Simulation summary

aqueous-phase reaction of OH⁻ and N(CH3)4⁺ with the silicon cluster model SiH(SiH3)(OH)-SiH3 that breaks the Si–Si bond, 3 further explicit waters, etchant at 1 mol/L, its parts already together, associative path
functional: ωB97M-V/SMD//B3LYP-D4
remark: this method missed its lab check
relative Gibbs energy of the pre-reactive complex (25 °C, separated reactants as zero): -21.3 kJ/mol
relative Gibbs energy of TS1 (Si-O bond forming and H transfer, 25 °C, separated reactants taken as zero): 31.6 kJ/mol
G(first intermediate, adduct) − G(separated reactants) at 25 °C: 4.8 kJ/mol
G(TS2) − G(separated reactants) for the Si–Si bond-breaking step at 25 °C: 6.8 kJ/mol
ΔG(IM2) relative to isolated reactants (bond cleaved, new group on central atom, T = 25 °C): -16.1 kJ/mol
ΔG(TS3, H transfer) vs. separated reactants at 25 °C: -13.4 kJ/mol

a-InGaO (In:Ga = 2:1), O atom (bonded to 2 In and 1 Ga at 1.92 to 2.17 Å), defect-free, quenched sample 7
functional: r²SCAN
remark: such values missed their lab check; a learned potential made the glass
C_Q (e²qQ/h) of ¹⁷O: 4.48 MHz
η (EFG): 0.60

pristine Rh(111), surface Rh atom (bonded to 9 Rh, and to N of the adsorbate; 0.1 Å above the adsorbate-free surface's top heavy atom; one of 2 alike) beside the adsorbed product of the step SiMe3* → SiMe2* + Me* (earlier: SiMe3(NMe2) dissociates at its bond to NMe2), coverage 1.01 per nm²
functional: r2SCAN on r2SCAN+rVV10 geometries
remark: the product may have lower forms
ground-state QTAIM charge of Rh: 0.14 e
Bader charge on Rh in the core-hole state, including the charge of the hole: 0.01 e

a free-standing (100) film of 6 cation layers cut from α-PbO2-type (Pbcn) GeO2, indexed on a 4.3 × 5.3 × 4.8 Å cell, with 1 H2O taken up on each face per 25 Å² cell
functional: r2SCAN+rVV10
remark: not checked against measurements
mean cation Bader charge Q_B in cation layer 1 from the surface, averaged over the upper and lower faces: 2.52 e
mean cation Bader charge Q_B in cation layer 2 from the surface, averaged over the upper and lower faces: 2.58 e
mean cation Bader charge Q_B in cation layer 3 from the surface, averaged over the upper and lower faces: 2.58 e

the gas-phase dissociation Si(NMe2)2⁺ → Si(NMe2) + NMe2⁺ (rearranged)
functional: ωB97M-V//ωB97X-D3(BJ)
remark: not checked against measurements
dissociation energy (T = 0 K): 1.80 eV

adlayer of dmap on Al/Cu-terminated η2-CuAl(001) (axes b < c < a), 1.48 nm² cell, dmap: 1-dimethylamino-2-propoxide
functional: rev-vdW-DF2
work function of the adsorbate-covered surface at 2.7 per nm²: 2.69 eV
mean Bader charge per adsorbate at 2.7 per nm²: -0.96 e
work function of the adsorbate-covered surface at 4.1 per nm²: 3.44 eV
mean Bader charge per adsorbate at 4.1 per nm²: -0.87 e

excess Ag atom dissolved in porous OSG (SiCOH) at two methyl groups per three Si, Fermi level at mid-gap
functional: DD-PBE0 on r2SCAN geometries
remark: not checked against measurements; the glass is a bond-switching model
ground-state charge state: 1 e

reaction CoCp2* → Co(cyclo[CCHCHCHCH])(Cp)* + H* on Co/Si-terminated CoSi(100) precovered with 14.1 Si per nm², 1.56 nm² cell
functional: rev-vdW-DF2
stretched C-H bond length in the TS geometry (bond breaking): 1.54 angstrom
imaginary frequency of the transition state (magnitude, rigid slab): 570 cm⁻¹
Q_ads^TS (Bader, net): -0.67 e
change in forward activation energy on including zero-point energy: -0.13 eV

reaction AlH3(N(CH3)3)* → AlH3* + N(CH3)3* on Al-terminated Al3Ta(110) precovered with 7.2 Br per nm², 1.4 nm² cell
functional: harmonic transition-state theory on RPBE//rev-vdW-DF2
remark: the surface itself rearranges; the layer has a lower arrangement that the search missed; may include a further rebuilding of the surface; the saddle is mainly another motion than the bond's breaking; may be too fast, as any rise to the separated fragments isn't counted; the reactant is unbound in this method, so this means little
log₁₀ of the forward rate constant k_f (s⁻¹) at 200 °C: 7.0
log₁₀ of the forward rate constant k_f (s⁻¹) at 300 °C: 8.1
log₁₀ of the forward rate constant k_f (s⁻¹) at 400 °C: 8.8

pristine α-Al2O3(0001), N atom (bonded to 2 C and Ta, and to Al of the surface; N-C 1.48 to 1.49 Å, N-Ta 2.44 Å, N-surface Al 1.94 Å) of intact adsorbed Ta(NMe2)5, coverage 0.73 per nm²
functional: r2SCAN+rVV10
remark: partly dissociated, with a bond stretched by over 18%; at best metastable, as a reacted form is lower
perpendicular height above the outermost heavy atom of the adsorbate-free substrate: 2.3 angstrom

β-ZrF4 (-111) facet, reaction ZrH2* + F* + H2(g) → ZrH3* + HF(g) at a top Zr atom (originally bonded to 6 F), 1.80 nm² cell
functional: ωB97M-V//r2SCAN+rVV10
remark: not checked against measurements
ΔE_rxn for the ligand-uptake step: 1.90 eV

Ru(0001) with one hcp-bound O atom per four top-layer Ru atoms (2×2 periodicity), surface Ru atom (bonded to H, O and 9 Ru; 1.1 Å below the adsorbate-free surface's top heavy atom; one of 2 alike) beside reacted SiH3(NEt2) (split into C4H11NSi (on O and Ru) and 2 × H (on Ru)), coverage 0.99 per nm²
functional: PBEsol ΔSCF on r2SCAN+rVV10 geometries
remark: its lab check passed, but had no case like this; other products may be lower
binding energy of the Ru 3d5/2 photoemission line (zero at the Fermi level, calibrated using one measured line): 279.94 eV
Ru 3d5/2 BE shift from the substrate signal: -0.05 eV